Calculated properties

| compound | space group | functional | result | experimental value |
|---|---|---|---|---|
| strontium copper oxide SrCu₃O₄ | Cmmm, #65 | r²SCAN+U | calculated density 5.34 g/cm^3; energy relative to competing phases 24 meV/atom | - |
| Y-Ni-Al compound Y₅Ni₂Al₃ | Cmcm, #63 | r2SCAN | calculated density 4.65 g/cm^3; energy relative to competing phases 18 meV/atom; cohesive energy E_c 4.52 eV/atom; DOS(E_F) 0.74 per eV per atom | - |
| Sr₂SiS₄ | P2₁, #4 | r²SCAN+rVV10 | calculated density 3.26 g/cm^3; energy relative to competing phases -65 meV/atom; cohesive energy E_c 4.84 eV/atom | Sr2SiS4 (monoclinic, P21/m): density = 3.18 g/cm³ (direct density measurement) |
| chromium tin sulfide Cr₄SnS₈ | F4̄3m, #216 | r²SCAN+U | calculated density 3.69 g/cm^3; energy relative to competing phases 12 meV/atom; DOS(E_F) 0.02 per eV per atom | - |
| magnesium chromium niobium sulfide MgCr₂Nb₂S₈ | Imm2, #44 | r2SCAN | calculated density 3.71 g/cm^3; energy relative to competing phases 55 meV/atom; cohesive energy E_c 4.64 eV/atom | - |
| CuFe₂(PO₄)₃ | P1̄, #2 | r²SCAN+U | calculated density 3.76 g/cm^3; energy relative to competing phases 41 meV/atom | - |
| SrGa₂Se₂S₂ | Cccm, #66 | r²SCAN+rVV10 | calculated density 4.25 g/cm^3; energy relative to competing phases 13 meV/atom; cohesive energy E_c 4.07 eV/atom | - |
| scandium bismuth selenide Sc₄Bi₃Se | Cmmm, #65 | r2SCAN | calculated density 7.22 g/cm^3; energy relative to competing phases 46 meV/atom; cohesive energy E_c 4.23 eV/atom; DOS(E_F) 0.34 per eV per atom | - |
| Mn3Fe | P4/mmm | r2SCAN | calculated density 7.00 g/cm^3; energy relative to competing phases 49 meV/atom; cohesive energy E_c 3.54 eV/atom; DOS(E_F) 0.44 per eV per atom | - |
| magnesium osmium fluoride MgOsF₆ | R3̄, #148 | r2SCAN | calculated density 5.35 g/cm^3; energy relative to competing phases 0 meV/atom; cohesive energy E_c 4.49 eV/atom | - |
| zirconium niobium carbide Zr₃NbC₄ | R3̄m, #166 | r2SCAN | calculated density 6.85 g/cm^3; energy relative to competing phases 7 meV/atom; cohesive energy E_c 7.67 eV/atom; DOS(E_F) 0.25 per eV per atom | - |
| Hf-Cu-Au compound HfCuAu | P4/nmm, #129 | r2SCAN | calculated density 14.49 g/cm^3; energy relative to competing phases 102 meV/atom; cohesive energy E_c 4.89 eV/atom; DOS(E_F) 0.34 per eV per atom | - |